Computed values

| Crystal | Case | Theory | Remark | Result |
|---|---|---|---|---|
| F-terminated Si(111) (one F per surface Si atom) | etch step (*Si)2SiF2 + HCl(g) → (*Si)SiClF2 + *SiH (HCl breaking the Si-Si back bond; once the site has reacted with 1 F2), 1.15 nm² cell | rev-vdW-DF2//r2SCAN+rVV10 | r2SCAN+rVV10 missed its lab check on barriers; an adsorbed atom starts beneath the surface | activation barrier (from the adsorbed state) 1.37 eV; transition-state energy (relative to the separated reactants) 1.23 eV; overall barrier (largest rise from any state to a later one) 1.37 eV |
| α-cristobalite SiO2(101) with 4.9 single silanols per nm² | etch step (*O)3Si(CF3) + HCl(g) → (*O)3SiCl + CHF3(g) (HCl replacing CF3), 1.63 nm² cell | HSE06-D3(BJ)//r2SCAN+rVV10 | r2SCAN+rVV10 missed its lab check on barriers | activation barrier (from the adsorbed state) 2.69 eV; transition-state energy (relative to the separated reactants) 2.39 eV; reverse barrier (from the adsorbed products) 4.08 eV |
| a-Si3N4 with 4.3 NH2/nm² and 4.3 NH/nm² | reaction Si(nBu)(OH)3 → C4H11O3Si* + H* (by O-H scission, opening one of the surface's Si-N bonds; Si(nBu)(OH)3 = butyltrihydroxysilane), 1.16 nm² cell | ωB97M-V//r2SCAN+rVV10 | r2SCAN+rVV10 missed its lab check on barriers; crowded by its periodic images; its edge-sharing tetrahedra may be unusually reactive; one patch of a glass that a learned potential made; the slab has a lower form | activation barrier (from the adsorbed state) 1.07 eV; transition-state energy (relative to the separated reactants) -0.35 eV |
| otherwise clean Si(001)-2×1 having one Ga atom as dimer partner of the first atom | reaction Cl* + H* → HCl(g) (recombinative desorption) at neighbouring atoms of two dimers in one row (Si-Cl and Si-H), 2.36 nm² cell | rev-vdW-DF2//r2SCAN+rVV10 | r2SCAN+rVV10 missed its lab check on barriers | activation barrier 2.41 eV; reverse barrier (from the adsorbed products) 0.22 eV; overall barrier (largest rise from any state to a later one, desorption included) 2.61 eV |
| bare TiN(100) | reaction [C6H6N]* + Ru(tmm)(CO)3 → [C6H6N]Ru(tmm)(CO)2* + CO (Ru(tmm)(CO)3 = tricarbonyl(trimethylenemethane)ruthenium) at a full inhibitor layer of aniline (bound by aniline → C6H6N* + ½ H2; 4.5 per nm²), 1.78 nm² cell | rev-vdW-DF2//r2SCAN+rVV10 | not checked against measurements; from a constrained structure, not a true saddle; its electronic state is in doubt | activation barrier (from the adsorbed state) 5.92 eV |
| otherwise H-covered Ge(001)-2×1 | reaction SiH2* → Si* + H2(g) (elimination from an adsorbed fragment; the group's H leaves with one of its own H atoms) bridging the two atoms of one dimer (Ge and Ge), 2.56 nm² cell | HSE06-D3(BJ)//r2SCAN+rVV10 with a ωB97M-V cluster correction | not checked against measurements; a higher saddle may lie on the way; the saddle covers only part of the step | activation barrier 1.78 eV; reverse barrier (from the adsorbed products) 0.37 eV |
| GaN(10-10), with one F on each top Ga and one H on each top N | etch step *GaF + *N + HF(g) + H2O(g) → *GaF-F + *N-H + H2O(g) (HF splitting its H-F bond over GaF and N, with H2O as the proton's relay), 0.99 nm² cell | r2SCAN+rVV10 | not checked against measurements | activation barrier (from the adsorbed state) 2.21 eV; transition-state energy (relative to the separated reactants) 0.86 eV; reverse barrier (from the adsorbed products) 0.13 eV |
| aminated monoclinic HfO2(001), with 3.8 bridging NH2 and 3.8 bridging OH per nm² | reaction N-H* + HfCl4 → N-HfCl3* + HCl (first ligand exchange), 1.06 nm² cell | HSE06-D3(BJ)//r2SCAN+rVV10 | r2SCAN+rVV10 missed its lab check on barriers; other bonds change too | activation barrier (from the adsorbed state) 1.90 eV; transition-state energy (relative to the separated reactants) -0.75 eV; reverse barrier (from the adsorbed products) 0.09 eV; overall barrier (largest rise from any state to a later one, desorption included) 2.18 eV |
| otherwise H-saturated Si(001)(2×1) | reaction NH3(g) → NH2* + H* (dissociative adsorption; NH2 goes to the Si atom and H to the Ge atom) at the two atoms of one dimer (bare Si and bare Ge), 2.36 nm² cell | ωB97M-V//r2SCAN+rVV10 with a CCSD(T) cluster correction | r2SCAN+rVV10 missed its lab check on barriers | activation barrier (from the adsorbed state) 1.12 eV; transition-state energy (relative to the separated reactants) -0.34 eV; reverse barrier 1.78 eV |
| Ru(0001) with its terrace covered by 4.0 F per nm² | etch step *RuO + *F → RuOF(g) (the Ru is an adatom, and takes F from the terrace), 1.01 nm² cell | r2SCAN+rVV10 | not checked against measurements; a higher saddle may lie on the way; a structure isn't fully relaxed | activation barrier 0.59 eV; reverse barrier (from the adsorbed products) 0.59 eV |
| F-terminated m-ZrO2(-111) (18.0 F nm⁻²) | ligand transfer F* + AlCl(CH3)2 → Cl* + AlF(CH3)2, which hands Cl to a top Zr atom (originally bonded to 5 F and 3 O), 1.33 nm² cell | rev-vdW-DF2//r2SCAN+rVV10 | r2SCAN+rVV10 missed its lab check on barriers; a higher saddle may lie on the way; the barrier may be largely the molecule's release from another site; the starting site has a lower form; the surface is metastable, as it has a lower form | activation barrier (from the adsorbed state) 0.72 eV; transition-state energy (relative to the separated reactants) -0.48 eV; reverse barrier (from the adsorbed products) 0.63 eV |
| a-Al2O3 (7.2 OH/nm²) | reaction benzaldehyde → benzaldehyde* (bound by its C and its O), 1.11 nm² cell | optB88-vdW//r2SCAN+rVV10 | r2SCAN+rVV10 missed its lab check on barriers; one patch of a glass that a learned potential made; the slab has a lower form | activation barrier (from the adsorbed state) 1.07 eV; transition-state energy (relative to the separated reactants) -0.24 eV |
| otherwise clean Si(001)-(2×1) with one subsurface As atom directly below the reaction site | reaction Cl* + H* → HCl(g) (recombinative desorption) at neighbouring atoms of two dimers in one row (Si-Cl and Si-H), 2.36 nm² cell | HSE06-D3(BJ)//r2SCAN+rVV10 | r2SCAN+rVV10 missed its lab check on barriers; its electronic state is in doubt; no saddle was found | activation barrier 2.89 eV |
| a-Ta2O5 (4.7 OH/nm²) | reaction O-H* + Mo(NtBu)2(NMe2)2 → O-Mo(NtBu)(NHtBu)(NMe2)2* (Mo(NtBu)2(NMe2)2 = bis(tert-butylimido)bis(dimethylamido)molybdenum), 1.27 nm² cell | ωB97M-V//r2SCAN+rVV10 | r2SCAN+rVV10 missed its lab check on barriers; a lower, reacted state exists; crowded by its periodic images; one patch of a glass that a learned potential made; the slab has a lower form | activation barrier (from the adsorbed state) 0.91 eV |
| amorphous MoO3 with an OH density of 4.1 nm⁻², as a model of native Mo oxide | reaction butanal → butanal* (bound by its C and its O), 1.46 nm² cell | optB88-vdW//r2SCAN+rVV10 | r2SCAN+rVV10 missed its lab check on barriers; a lower path may exist; one patch of a glass that a learned potential made | activation barrier (from the adsorbed state) 1.10 eV; transition-state energy (relative to the separated reactants) -0.05 eV |
| bare (110) face of tungsten | reaction SiMe2(nOct)(NMe2) → SiC11H26N* + CH3* (SiMe2(nOct)(NMe2) = (dimethylamino)dimethyl(octyl)silane), 1.48 nm² cell | optB88-vdW//r2SCAN+rVV10 | r2SCAN+rVV10 missed its lab check on barriers; crowded by its periodic images | activation barrier (from the adsorbed state) 0.82 eV; transition-state energy (relative to the separated reactants) -1.24 eV |
| clean Si(001)-2×1, with one P atom just under the site | reaction SiH4(g) → SiH3* + H* (dissociative adsorption) at the two atoms of one dimer (bare Si and bare Si), 2.36 nm² cell | HSE06-D3(BJ)//r2SCAN+rVV10 | r2SCAN+rVV10 missed its lab check on barriers; its electronic state is in doubt | activation barrier (from the adsorbed state) 0.24 eV; transition-state energy (relative to the separated reactants) -0.26 eV; reverse barrier 2.18 eV; overall barrier (largest rise from any state to a later one) 0.24 eV |
| Si(001)-2x1:H containing one C atom in the subsurface position right below the reaction site | reaction SiH4(g) + H* → SiH3* + H2(g) (exchange with a surface group; the molecule's Si atom gives one of its own H atoms to the leaving group, and takes the surface's) at a surface Si atom, 2.36 nm² cell | HSE06-D3(BJ)//r2SCAN+rVV10 | not checked against measurements | activation barrier (from the adsorbed state) 2.40 eV; transition-state energy (relative to the separated reactants) 2.09 eV; reverse barrier (from the adsorbed products) 2.39 eV; overall barrier (largest rise from any state to a later one, desorption included) 2.40 eV |
| amorphous TiO2 with 4.1 OH per nm² | reaction OH* + aniline → NHPh* + H2O, 1.46 nm² cell | r2SCAN+rVV10 | this method missed its lab check on barriers; one patch of a glass that a learned potential made | activation barrier (from the adsorbed state) 1.10 eV; transition-state energy (relative to the separated reactants) -0.20 eV |
| bare (110) face of molybdenum | reaction Mo(MeCp)(CO)2(NO) → Mo(MeCp)(CO)2* + NO* (Mo(MeCp)(CO)2(NO) = dicarbonyl(methylcyclopentadienyl)(nitrosyl)molybdenum), 1.12 nm² cell | RPBE//r2SCAN+rVV10 | r2SCAN+rVV10 missed its lab check on barriers; the adsorbed molecule has a nearly broken bond | activation barrier (from the adsorbed state) 1.47 eV |
| a-Si:H with C_H = 10 at.% (simulation cell: H12Si108) | reaction Si-H + H2O → Si-OH + H2 of one molecule with one Si-H bond, at one 1.49 Å bond picked as typical, with the attacked Si bonded to H at 1.49, H at 1.49, Si at 2.30 and Si at 2.30 Å, and the leaving H to 1 Si | PBE0-D3(BJ) on r2SCAN+rVV10 geometries | barely checked against measurements; a learned potential made the glass; probably about 0.2 eV too low, to judge by coupled cluster on molecules | activation barrier (from the molecule's lowest state beside the bond) 1.31 eV |
| AlN(0001) with every outermost Al atom capped, 75% by NH2 and 25% by NH3 | reaction NH2* + EtOH → OEt* + NH3 (EtOH = ethanol), 1.00 nm² cell | r2SCAN+rVV10 | this method missed its lab check on barriers; an unconfirmed saddle; the polar slab has an unscreened field | activation barrier (from the adsorbed state) 2.75 eV; transition-state energy (relative to the separated reactants) 2.27 eV |